First-principles data

Si3Ge (P-4m2) by PBEsol => shear modulus (Hill average) 59.46 GPa, Young's modulus (Hill average) 145.5 GPa, elastic constant C11 175.1 GPa, elastic constant C12 31.21 GPa, elastic constant C13 57.66 GPa, elastic constant C33 146.5 GPa
niobium vanadium oxide (NbVO4) (I4_1md), (110) slab, slab thickness = 9.4 Å by r2SCAN => density of states within about 0.2 eV of the Fermi level 0.244 states/eV per atom, spin polarisation near the Fermi level 100 %, largest spin moment on one atom 1.474 μB